{"compound": "Co2Ni3Cu2", "space_group": "R3m", "system": "(11-20) surface, 6.2 Å film", "method": "PBE", "calculated energy band gap [eV]": 0.00}
{"compound": "MoPt2-type VPt2", "space_group": "Immm", "system": "(001) surface, 8.4 Å film", "method": "WC", "calculated energy band gap [eV]": 0.00}
{"compound": "InGa4Sb5", "space_group": "Cm", "method": "PBEsol", "calculated energy band gap [eV]": 0.00}
{"compound": "CdHgSTe", "space_group": "P3m1", "system": "(11-20) surface plane, film thickness 8.7 Å", "method": "PW91", "calculated energy band gap [eV]": 1.26}